Simulation summary

At the PBEsol ΔSCF on r²SCAN geometries level, an added O atom (bonded to 1 Si at 1.58 Å and 1 Ti at 1.84 Å with an angle of 134°; 1.8 Å into the amorphous SiO2 from the electrode's outer plane) at interstitial O (1.8 Å into the amorphous SiO2 from the electrode's outer plane) in a stack of amorphous SiO2 film with TiN(001) top and bottom electrodes and 1.7 × 10¹⁴ cm⁻² of extra oxygen (remark: atoms' shifts narrowly missed their lab check; one small model of the interface; the oxide's binding energies are probably too high) shows an O 1s XPS peak position in binding energy (E_F = 0, calibrated to one measured peak) of 530.59 eV.
According to r2SCAN meta-GGA, the point defect In_i in bixbyite scandia (in the lowest form on its migration path) (remark: a rival form or path lies close; not checked against measurements) has a P_min (q = +3, E_F at VBM), lowest principal value of the elastic dipole tensor P_ij (P > 0 for expansion) of 16.2 eV, a median eigenvalue of P_ij for q = +3 and E_F = E_v (positive = lattice expansion) of 16.2 eV and a P_max(q = +3, E_F = E_VBM), largest eigenvalue of the elastic dipole tensor (positive = expansion) of 19.2 eV.
At the r2SCAN meta-GGA level, a Zn atom (bonded to 4 O; 3.05 Å from the defect) at an O vacancy holding one H (charge -1; as H on metal; the missing O was bonded to 1 In, 1 Ga and 1 Zn; nearest metals Zn at 1.5 Å, Ga at 1.8 Å, In at 2.0 Å, Ga at 2.7 Å and Zn at 3.5 Å) in amorphous InGaZnO_x (In/Ga/Zn molar ratio 2/1/1) (remark: such values missed their lab check; a learned potential made the glass; the structure isn't a minimum in HSE06; it may ionize in a larger cell; metals trap two of the electrons, and in HSE06 such forms are almost never as stable as charge +1) shows a ⁶⁷Zn quadrupolar coupling constant C_Q of 21.5 MHz and an electric field gradient asymmetry parameter of 0.31.
At the harmonic transition-state theory on r²SCAN+rVV10//rev-vdW-DF2 level, Cp ligand loss, Al(N(CH3)2)2(C5H5)(ads) → Al(N(CH3)2)2(ads) + C5H5(ads), on the Al-terminated NiAl(100) surface (remark: the same calculation in rev-vdW-DF2 missed its lab check on barriers) shows a log10 k_b (s⁻¹ per site, unit coverages) at 300 °C of 0.6 and a common logarithm of the reaction probability per molecule striking the surface from the gas at 300 °C of 0.0.
At the r²SCAN with semicore states level, a Zn atom (bonded to 4 O at 1.98 to 2.03 Å) in amorphous oxide of In and Zn in the atomic ratio 1:3 (defect-free, quenched sample 7) (remark: such values missed their lab check; a learned potential made the glass; the sign means little, as η is near 1) shows a ⁶⁷Zn quadrupolar coupling constant C_Q of 11.3 MHz.
At the r²SCAN+rVV10//rev-vdW-DF2 level, N2H4 adsorbed on Ir(111) precovered with hexafluoroacetylacetonate at 1.9 per nm² (1.61 nm² cell, hfac: hexafluoroacetylacetonate) (remark: the same calculation in rev-vdW-DF2 missed its lab check on clean surfaces) shows an adsorption energy, with more negative values meaning stronger binding of -2.79 eV.
At the r²SCAN on HSE06 geometries level, the (C_O–Ga_Hf) defect complex in HZO in Pc, monoclinic (polar orthorhombic phase, Hf and Zr in alternate (001) planes, charge 0, spin 1/2, on the O site with 2 Hf and 1 Zr at a mean 2.11 Å, about C1 symmetry, nucleus: O with 1 Ga at 1.95 Å and 2 Zr at 2.02 to 2.10 Å, 2.96 Å from the atom with the most spin) (remark: this charge is never the stable one; in a test radical the isotropic part was over 25% off the all-electron value) shows an isotropic hyperfine interaction with the oxygen-17 nucleus of -8.62 MHz and an electron–nuclear dipolar coupling constant T for ¹⁷O (A∥ = A_iso + 2T) of -2.90 MHz.
At the ωB97M-V//ωB97X-D3(BJ) level, vapor-phase HI addition to MoOCl3 producing Mo(OH)Cl3I shows an Eckart κ(T) for the highest transition state at T = 100 °C of 4.2, an Eckart κ(T) for the highest transition state at T = 200 °C of 2.3, an Eckart κ(T) for the highest transition state at T = 300 °C of 1.8 and an Eckart κ(T) for the highest transition state at T = 400 °C of 1.5.
According to HSE06 + transition-state theory with r²SCAN prefactors, H_i in a-In-Zn-O (In:Zn = 1:5) (mean over sites) (remark: a learned potential made the glass; not checked against measurements; in r2SCAN it would probably ionise first at some sites; a larger cell would probably lower r2SCAN's barrier at some sites) has an order of magnitude (log10) of the per-second rate of the lowest-barrier H hop among the metals at 100 °C, charge state -1 of 0.3.
According to r²SCAN+rVV10 + harmonic transition-state theory on rescaled r²SCAN geometries and vibrations, Cl migration by the interstitial mechanism in MoP in P-6m2 (on the way Cl takes a site of P and pushes that atom out, in the fastest direction, along [001], under 1 bar of Cl2, as if the solution stayed dilute and no compound formed) (remark: not checked against measurements; the small cell strains the saddle, raising its energy; one saddle of the network is mostly a move of host atoms, with an assumed prefactor; reaching this path from the most stable site may cost more) has a base-10 logarithm of the permeability in atoms per meter per second at 100 °C of -104.5, a base-10 logarithm of the permeability in atoms per meter per second at 400 °C of -49.9 and a base-10 logarithm of the permeability in atoms per meter per second at 800 °C of -24.5.
At the r²SCAN+rVV10 level, the reaction O-H* + Si2Cl6 → O-Si(SiCl3)Cl2* + HCl (first ligand exchange; SiCl3 = trichlorosilyl) on amorphous InGaZnO4 with a surface OH concentration of 6.9 per nm² (1.16 nm² cell) (remark: this method missed its lab check on barriers; a barrierless path may exist; a higher saddle may lie on the way; a lower path may exist; one patch of a glass that a learned potential made) shows a TS energy vs. separated reactants of -0.54 eV and an E_a,rev (from adsorbed products) of 0.76 eV.
At the r2SCAN meta-GGA level, the polar Pca2₁ phase of ZrO2 with 6.25 cat.% Nd and compensating vacancies on 1.56% of O sites ((001) film at 0% biaxial strain, one quasi-random Zr30Nd2O63 cell, uniform polarization reversal with the polar and spacer layers swapping roles) (remark: not checked against measurements) shows a barrier height for polarization switching of 31.7 meV per formula unit, a ΔE(reversed − initial), same dopant site occupancy of 21.5 meV per formula unit and a spontaneous polarisation along c, taken as half the switched charge of 43.9 μC/cm².
According to LDA on r²SCAN+rVV10 geometries, ferroelectric orthorhombic (Pca2_1) Hf0.5Zr0.5O2(111) sandwiched between short-circuited Pt(111) electrodes (6 cation planes thick, ordered alloy, fcc Pt strained to fit the film, abrupt single-domain model, polarization counted from cubic fluorite, with 1/2 N added for each outermost cation at its top interface, polarized away from the top interface) (remark: not checked against measurements; an electrode reconstructed) has an out-of-plane E-field in the film (negative if depolarizing) of -2.7 MV/cm.
According to RPBE//rev-vdW-DF2, the reaction Hf(NH2)CpCl2* → HfCp(NH)Cl2* + H* on Hf/N-terminated HfN(100) (remark: this method puts whole depositions too far uphill) has a reaction energy for separately adsorbed reactants and products of -0.23 eV.
According to r²SCAN on PBEsol geometries, Co35Mo65 with an amorphous structure (melt-quenched, begun with parallel moments) (remark: this functional tends to overestimate metals' moments; a learned potential made the glass) has an average atomic moment magnitude of 0.36 μB and a largest atomic moment (magnitude) of 1.54 μB.
According to r²SCAN+rVV10, the band of the N-C stretch of CH2 bonded to C and N (mixed with the N-C stretch of CH3 bonded to N; the highest in wavenumber of 3 such; 3 modes per cell) at the reacting site after the step Hf(NEtMe)4 → Hf(NEtMe)3* + NEtMe* on α-quartz SiO2(0001), bare and siloxane-reconstructed (1.4 nm² cell) (remark: such values missed their lab check in r2SCAN+rVV10; the product may have lower forms) has a ν̃_harm of the band's lowest-wavenumber component of 1175 cm⁻¹ and an upper end of the band's harmonic frequency range of 1185 cm⁻¹.